First-principles data

- the reaction Cu(CH3C(O)CHC(CH2)O)* → Cu* + CH3C(O)CHC(CH2)O* on Al/Cu-terminated θ-CuAl2(101): RPBE//rev-vdW-DF2 (remark: no saddle, as the path falls straight to the products) energy of the proposed path's top above the adsorbed reactant 0.13 eV
- the reaction Sc(MeCp)3* → Sc(cyclo[C(CH2)CHCHCHCH])(MeCp)2* + H* on Al/Sc-terminated Al3Sc(111) precovered with 2.5 CH3CH(CH2)CH3 per nm², 2.03 nm² cell: rev-vdW-DF2 (remark: the surface itself rearranges; the layer rearranges into a higher form than its reference, and a lower one may exist) C-H distance in the transition state (breaking bond) 1.73 Å, magnitude of the transition state's imaginary frequency (rigid slab) 1036 cm-1, net Bader charge on the adsorbate in the transition state -1.02 e, zero-point correction to the forward barrier -0.22 eV
- polar orthorhombic (Pca21) ZrO2 with La on 6.25% of the cation sites and W on 3.12% of the cation sites, stress-free, one quasi-random Zr29La2WO64 cell, uniform polarization reversal through the tetragonal structure: r²SCAN (remark: not checked against measurements) switching barrier 21.5 meV per formula unit, energy of the reversed state relative to the start, with the dopants left in place -9.7 meV per formula unit, spontaneous polarization (half the charge switched along c) 44.7 μC/cm²
- Mo3Si in Pm-3n, free-standing 1.16 nm thick (100) film, 9 atomic layers, both faces Mo/Si-terminated: PBEsol on rescaled r2SCAN geometries (remark: not checked against measurements) excess energy over the bulk crystal (0 K, surplus atoms referred to diamond Si) 0.388 eV/atom, excess energy per nominal surface area (0 K, surplus atoms referred to diamond Si) 2.50 J/m²